According to r2SCAN+rVV10, the reaction La-O + H2O → La-OH + H-O of one molecule with one La-O bond in a-La₂Hf₂O₇ (at one 2.5 Å bond picked for a low product, with the attacked La bonded to 7 O, and the leaving O to 2 Hf and 1 La at angles of 105° and 108° to the bond, with the molecule beside it, before it reacts) (remark: a learned potential made the glass; other bonds change too) has a distance from the attacked La to the leaving O of 2.74 Å, a distance from the attacked La to the molecule's O of 2.49 Å, a distance from the molecule's O to the transferred H of 1.01 Å and a distance from the leaving O to the transferred H of 2.23 Å.

According to PBEsol at r2SCAN's lattice, an oxygen interstitial complexed with an oxygen interstitial (Oᵢ–Oᵢ) in C-type yttrium sesquioxide (charge -2, C1 symmetry, local vibrational mode: the highest of 4, mainly a stretch of O-O) (remark: its lab check passed, but had no case like this) has a harmonic wavenumber of 891 cm-1.

According to DFT-r2SCAN, beryllium replacing indium complexed with a phosphorus antisite on the indium site (Be_In–P_In) in zinc-blende indium monophosphide (charge -1, atom: Be with 4 P at 2.22 Å, part of the defect) has a Bader charge of Be (ground state) of 1.56 e.

According to HSE06 on r2SCAN geometries, an O atom (bonded to 3 In and 1 Zn at 2.09 to 2.33 Å) in non-crystalline In–Ga–Zn oxide with [In]:[Ga]:[Zn] = 10:1:1 (melt-quench model no. 5, without defects) (remark: such values missed their lab check; a learned potential made the glass) has a quadrupole coupling C_Q of ¹⁷O of -4.72 MHz.

According to r2SCAN with HSE06 band edges, arsenic in an interstitial position (Asᵢ) in inverse spinel dizinc stannate in P4₁22 (remark: a lower state may be missing; the guest may have taken a host atom's site; an unsure finite-size correction; the host's gap may be too narrow) has a transition level above valence band (+5/+3) of 1.59 eV and a transition level below conduction band (+5/+3) of 1.68 eV.

According to r2SCAN-D4/SMD//B3LYP-D4, the aqueous cleavage of the Ga-O bond of Ga(OH)2(H2O)-OZn(OH)(H2O)2 (a cluster model of an oxide of In, Ga, Zn or Sn, such as IGZO or ITO) by OH⁻ (3 further explicit waters, etchant at 1 mol/L, hydrolysis) (remark: this method missed its lab check; the metal has fewer neighbors than in many solids, so may react far more easily than its film; the metal may hold too few waters; ωB97M-V's barriers on metals are below measured ones; forms with a further bridge, which can be much lower, were left out) has a Gibbs energy barrier at 25 °C (largest rise from the reactants or any minimum reached first) of 24.8 kJ/mol and a log10 of the Eyring rate per bond in s⁻¹ (25 °C, 1 mol/L of etchant) of 8.5.

According to DFT-PBEsol, wurtzite AlN alloyed with Ca and Si at 16.7% and 16.7% of the cation sites, respectively (Al₃₂Ca₈Si₈N₄₈ SQS (one configuration), (0001) film strained biaxially by 0%, homogeneous +P to -P or reverse switching through the layered hexagonal structure) (remark: the same calculation in r2SCAN+rVV10 missed its lab check; real films switch at far lower fields) has an intrinsic coercive field from the path's steepest slope (forward) of 37.7 MV/cm and an intrinsic coercive field from the path's steepest slope (backward) of 40.0 MV/cm.

At the DFT-r2SCAN level, helium diffusing interstitially in rhombohedral lanthanum aluminium oxide (path: the lowest for long-range travel, charge 0) (remark: rough, as the host's stress is far from linear; depends on the cell's size; not checked against measurements) shows a migration barrier at a hydrostatic volume change of -1.5% of 0.974 eV, a migration barrier at a hydrostatic volume change of +1.5% of 0.896 eV and a migration barrier at +2% biaxial strain in the (001) plane of 0.678 eV.

According to r2SCAN+rVV10, the etch step (*O)2SiF2 + HF(g) → (*O)SiF3 + *OH (HF breaking the Si-O back bond; once the site has reacted with 1 HF) on hydroxylated α-quartz SiO₂(101̄0) with 7.6 vicinal silanols nm⁻² (simulation cell of 1.31 nm²) has a computed gap of the thin slab with its surface states (before the step) of 6.20 eV, a computed gap of the thin slab with its surface states (at the transition state) of 6.02 eV and a computed gap of the thin slab with its surface states (with the products adsorbed) of 6.03 eV.

According to PBE0-D3(BJ)/SMD//B3LYP-D4, the oxidation of the Ge–Si bond in the SiGe cluster model GeH₂(OH)-SiH₃ by H₂SO₅ in aqueous solution (3 extra explicit H2O, preassociated etchant at 1 mol/L, multistep oxidation) (remark: this method missed its lab check; the change with temperature is unreliable; ωB97M-V's barriers for Ge and SiGe are far above those from measured etch rates) has a log10 of the Eyring rate per bond in s⁻¹ (80 °C, 1 mol/L of preassociated etchant) of -0.1 and a log10 of the Eyring rate per bond in s⁻¹ (130 °C, 1 mol/L of preassociated etchant) of 0.3.

According to DD-r2SCAN, manganese replacing germanium (Mn_Ge) in tetragonal germanium(IV) oxide (spin state with total moment 3 μB for defect charge 0 and 4 μB for defect charge -1) (remark: such values missed their lab check) has a vertical emission energy if radiative (electron capture at charge 0) of 0.96 eV, a vertical photoionization energy (electron release from charge -1) of 3.36 eV, a vertical emission energy if radiative (hole capture at charge -1) of 1.64 eV and a vertical photoionization energy (hole release from charge 0) of 4.04 eV.

At the r2SCAN+rVV10 level, a single In adatom on the uncovered wurtzite ZnO(101̄0) surface (remark: this method missed its lab check on barriers; may depend on the cell and k-mesh) shows a hopping diffusion barrier in the easiest direction of 0.267 eV and a hopping diffusion barrier in the second easiest direction of 1.219 eV.

At the r2SCAN+rVV10 level, H-saturated Ge(111) (one H bonded to each top Ge atom) after 4.8 HCl per nm² have been adsorbed (surface area of 1.25 nm² per cell) (remark: a rebuilt layer, which a real surface needn't reach; this method missed its lab check on level shifts) shows a shift of the vacuum level from the unmodified surface (against the potential deep in the slab) of 0.77 eV.

At the r2SCAN on r2SCAN+rVV10 geometries level, reacted hexafluoroacetylacetone (enol) (inserted into a surface Si-Si bond) on Si(100)-(2×1), with one F on each dimer atom (coverage 0.85 per nm²) (remark: other products may be lower) shows a shift of the vacuum level by the adsorbate (relative to the adsorbate-free surface) of 0.10 eV.

At the HSE06 on r2SCAN geometries level, a Zn atom (neighbours O at 1.89, 1.89 and 2.12 Å; H at 1.65 Å; nearest metal Ga at 2.89 Å; 1.65 Å from the defect) at an O vacancy holding one H (charge 0; as H on metal; the missing O was bonded to 2 Ga and 1 Zn; nearest metals Ga at 1.7 Å, Ga at 1.8 Å, Zn at 2.0 Å, Zn at 3.8 Å and In at 3.8 Å) in amorphous InGaZnO₄ (remark: a learned potential made the glass; it may ionize in a larger cell; this form is never the stable one in HSE06) shows a net s spin on the atom (in its PAW sphere) of 0.009 electrons, a net p spin on the atom (in its PAW sphere) of 0.014 electrons and a net d spin on the atom (in its PAW sphere) of 0.010 electrons.

At the r2SCAN-D4//ωB97X-D3(BJ) level, the gas-phase protolysis Ru(C2H5)Cp(CO)2 + CH3CH2OH → Ru(CH3CH2O)Cp(CO)2 + C2H6 (remark: the same calculation in ωB97M-V missed its lab check on activation energies) shows an activation enthalpy at 298 K (from separated reactants, singlet path) of 173.7 kJ/mol.